1. K2SCl6 [C2/m], (110) surface, 11.1 Å film: HSE06 calculated band gap E_g 3.1 eV
2. BaAg2Bi2 [P-1]: r²SCAN DOS near E_F (about ±0.4 eV) 0.317 states/eV per atom